Computed values

When an O vacancy near the interface of amorphous Al2O3 on amorphous SiO2 (4.5 Å into the amorphous SiO2 from interface 2, at a site bonded to 2 Si) is calculated with r²SCAN (remark: one site in one model; shallow levels aren't counted), the stable charge state at the a-Al₂O₃ VBM is 2 e and the most stable charge state when E_F lies at the CBM of a-Al₂O₃ is 0.00 e.